Simulation summary

Compound & Symmetry & System & Functional & Remark & Result \\
\hline
monoclinic Hf3Ta2N5 & C2/m & - & PBEsol & - & atomic volume 11.0 Å3/atom \\
rhombohedral Al4Te2SeS & R3m & - & HSE06+D3(BJ) & - & calculated band gap 1.46 eV \\
monoclinic Li2CrI4 & C2/m & - & PBEsol & - & formation energy from the elements -0.96 eV/atom \\
hexagonal SrCaPt6In4 & P6/mmm & - & PET-MAD-S 1.6 (machine-learned potential) & - & lowest optical phonon frequency at Γ (imaginary shown as negative) -66.99 cm^-1 \\
Ta3WB4 & Cm & Imm2 order & r2SCAN & - & density of states N(E) averaged over approximately EF ± 0.4 eV 0.261 states/eV per atom; ΔE vs. Cm order 1.494 meV atom⁻¹ \\
orthorhombic In3GaAs2Sb2 & Pmm2 & -1% [010] uniaxial strain & r2SCAN & - & a 4.392 Å; cell length b 4.370 Å; lattice parameter c 12.56 Å; D_calc 5.565 g/cm^3; nearest-neighbor distance averaged over all atoms 2.650 Å; minimum first-shell distance around As 2.557 Å \\
tetragonal Zr8V & I4/mmm & +3% isotropic strain within the (001) plane & PBEsol & doubtful & energy relative to the unstrained structure 12.29 meV atom⁻¹ \\
tetragonal Hf5Te4 & I4/m & - & r2SCAN & - & density of states N(E) averaged over approximately EF ± 0.2 eV 0.533 states/eV per atom \\